Simulation summary

Task: estimate the r2SCAN result for a recoiling Te atom in Sb2Te3 (tetradymite structure, bonded to 3 Sb, 140-atom cell at 0 K, at r2SCAN+rVV10's lattice, kicked about 3° off [000-1], 121° from pointing at a bonded neighbour, on a line that passes 2.2 Å from the Sb atom 4.8 Å ahead, one trajectory after a recoil of 10.9 eV) (remark: not checked against measurements).
Answer: excess potential energy ΔE_pot over the pristine lattice at the trajectory's highest-energy snapshot 9.00 eV

Task: estimate the RPBE on r2SCAN geometries result for a knocked-on boron atom in cubic BN (space group F4̄3m) (PKA coordinated by 4 N, 184-atom supercell, 0 K, recoil direction [-1 0.15 0.55], 46° from the direction to a bonded neighbor, impact parameter 0.7 Å with the N atom 2.9 Å ahead, single trajectory, PKA energy 97.2 eV) (remark: not checked against measurements).
Answer: excess potential energy ΔE_pot over the pristine lattice at the trajectory's highest-energy snapshot 78.27 eV

Q: What does RPBE on r2SCAN geometries give for a knocked-on aluminum atom in cubic aluminum arsenide (AlAs) (space group F4̄3m) (E_recoil = 17.2 eV, single run, T = 0 K, N = 144 atoms, CN = 4 (As), PKA direction [1 1 0.17], 28° off the PKA→As bond vector, impact parameter b = 0.5 Å to Al 4.0 Å ahead) (remark: not checked against measurements)?
A: The excess potential energy ΔE_pot over the pristine lattice at the trajectory's highest-energy snapshot is 11.91 eV.

Task: estimate the r2SCAN molecular dynamics result for a recoiling Hf atom in HfO2 (monoclinic baddeleyite structure, axes a < b < c, β = 99°, bonded to 7 O, 192-atom cell at 0 K, kicked about 3° off [-100], 46° from pointing at a bonded neighbour, on a line that passes 0.9 Å from the O atom 3.4 Å ahead, one trajectory after a recoil of 46.9 eV).
Answer: E_pot(t = 92.2 fs) − E_pot(perfect crystal) 28.76 eV, E_pot(t = 137.99 fs) − E_pot(perfect crystal) 29.95 eV, E_pot(t = 206.23 fs) − E_pot(perfect crystal) 28.75 eV, E_pot(t = 311.58 fs) − E_pot(perfect crystal) 27.23 eV, E_pot(t = 463.56 fs) − E_pot(perfect crystal) 22.93 eV and E_pot(t = 694.85 fs) − E_pot(perfect crystal) 18.39 eV